crystal & system & functional & remark & result \\
\hline
low-density a-InGaZnO4 (ρ = 4.75 g/cm³) & O atom (bonded to 1 Ga and 2 Zn; 3.71 Å from the defect) at interstitial H (charge +1; as a hydroxyl; nearest metals Ga at 2.4 Å, Zn at 2.5 Å, Zn at 2.7 Å, Zn at 2.7 Å and Zn at 3.2 Å) & HSE06 on r2SCAN geometries & such values missed their lab check; a learned potential made the glass & ¹⁷O NMR quadrupolar coupling parameter C_Q 5.69 MHz \\
amorphous phase of In-Ga-Zn-O with 1:1:2 cation stoichiometry & O atom (bonded to 2 In and 1 Zn at 1.92 to 2.08 Å), defect-free, quenched sample 3 & DFT-r2SCAN & such values missed their lab check; a learned potential made the glass & ¹⁷O NMR quadrupolar coupling parameter C_Q 4.65 MHz; quadrupolar asymmetry 0.56 \\
amorphous phase of In-Ga-Zn-O with 2:1:2 cation stoichiometry & O atom (bonded to 4 In at 2.15 to 2.24 Å), defect-free, quenched sample 3 & HSE06 on r2SCAN geometries & such values missed their lab check; a learned potential made the glass & ¹⁷O NMR quadrupolar coupling parameter C_Q 2.57 MHz \\
amorphous phase of In-Ga-Zn-O with 3:1:2 cation stoichiometry & O atom (bonded to 3 In; 2.75 Å from the defect) at interstitial H (charge -1; as H on metal; nearest metals In at 1.8 Å, Zn at 1.8 Å, In at 2.8 Å, Zn at 2.8 Å and Zn at 3.0 Å) & LAK on r2SCAN geometries & such values missed their lab check; a learned potential made the glass; usually not the lowest form at this charge; includes a lasting rearrangement of the glass & ¹⁷O NMR quadrupolar coupling parameter C_Q 4.64 MHz \\
amorphous In-Ga-Zn oxide (In:Ga:Zn = 4:2:3) & O atom (bonded to 2 In and 1 Ga at 1.90 to 2.11 Å), defect-free, quenched sample 1 & DFT-r2SCAN & such values missed their lab check; a learned potential made the glass & ¹⁷O NMR quadrupolar coupling parameter C_Q 5.11 MHz; quadrupolar asymmetry 0.24 \\
amorphous In-Ga-Zn oxide (In:Ga:Zn = 4:1:1) & O atom (bonded to 4 In; 2.48 Å from the defect) at an O vacancy (charge +2; the missing O was bonded to 3 In and 1 Ga; nearest metals Ga at 1.6 Å, In at 2.1 Å, In at 2.5 Å, In at 2.8 Å and In at 3.3 Å) & LAK on r2SCAN geometries & such values missed their lab check; a learned potential made the glass & ¹⁷O NMR quadrupolar coupling parameter C_Q 2.34 MHz \\